Calculations on the (100) facet of orthorhombic InGa2P3 [Imm2, no. 44] (7.9 Å film) with HSE06@PBE yield a CBM depth below vacuum of 3.76 eV.

Calculations on an ultrathin sheet of rhombohedral Sb2Se2Te [R-3m, no. 166] (1 layer) with r2SCAN+rVV10 yield a CBM depth below vacuum of 4.52 eV.

Calculations on a (11-20)-cut slab of NaYF4 (sodium yttrium tetrafluoride) (about 8 Å thick ({110} on the underlying cubic axes), with Tl for the outermost Y) with LDA yield a CBM depth below vacuum of 4.64 eV.

With rev-vdW-DF2, we obtain for an ultrathin sheet of rhombohedral ReAg2Cl6 [R-3, no. 148] (1 layer) a CBM depth below vacuum of 5.74 eV.

Calculations on the (110) facet of zinc-blende SiGe (17.7 Å film, hydrogen-capped) with PBE yield a CBM depth below vacuum of 3.60 eV.

With LAK, we obtain for the (010) surface of Pb4SnSe5 [R-3m] (8.6 Å film) a CBM depth below vacuum of 3.43 eV.

With r²SCAN, we obtain for the (110) facet of B3 aluminium arsenide (6.0 Å film) a CBM depth below vacuum of 5.08 eV. Experimentally, AlAs (zincblende, F-43m) has an electron affinity of 3.5 eV (298 K).

With PBE, we obtain for the (11-20) surface of alpha-LiGaO2 [R-3m] (5.8 Å film) a CBM depth below vacuum of 3.45 eV.

Calculations on the (010) facet of monoclinic Sc4AlGaN6 [C2/m, no. 12] (9.2 Å film) with r²SCAN yield a CBM depth below vacuum of 2.16 eV.

With PBEsol, we obtain for the (11-20) facet of trigonal InAl2P2As [P3m1, no. 156] (6.0 Å film) a CBM depth below vacuum of 4.98 eV.

Calculations on the (11-20) facet of rhombohedral ZnSiN2 (zinc silicon nitride) [R-3m, no. 166] (8.5 Å film) with LDA yield a CBM depth below vacuum of 3.97 eV.

Calculations on the (10-10) facet of wurtzite zinc telluride [P6_3mc, no. 186] (11.1 Å film) with PBE yield a CBM depth below vacuum of 3.14 eV. In experiments on ZnTe (F-43m), the electron affinity is 3.5 eV (approximate value).

Calculations on the (001) facet of orthorhombic Na4ZnCdS4 [I222, no. 23] (5.4 Å film) with r²SCAN yield a CBM depth below vacuum of 2.25 eV.

With HSE06, we obtain for the (100) surface of In3GaTe2Se2 [C2] (12.2 Å film) (remark: doubtful: the cells may differ in a second way, such as a distortion that only some of them made, so their differences needn't come from the stated change) a CBM depth below vacuum of 4.35 eV.

Calculations on the (11-20) surface of LiGaS2 [P3m1] (7.6 Å film) with PBEsol yield a CBM depth below vacuum of 4.07 eV.

Calculations on the (11-20) facet of trigonal Cd2PI [P3m1, no. 156] (6.5 Å film) with PBE0@PBE yield a CBM depth below vacuum of 3.21 eV.